DFT results

| formula | symmetry | case | functional | electron affinity [eV] |
|---|---|---|---|---|
| rhombohedral KScSe2 (11-20) | R-3m | film 9.9 angstroms in thickness | HISS | 2.41 |
| orthorhombic InPbClI2 | Cmcm | 2D sheet, 2-layer stack | HSE06 | 2.91 |
| tetragonal ordered Cd0.8Zn0.2Te (100) | I-4 | film 5.1 angstroms in thickness | LDA | 3.86 |
| orthorhombic In2VO5 (001) | Cmcm | film 15.4 angstroms in thickness | r²SCAN+D3(BJ)-ATM | 5.17 |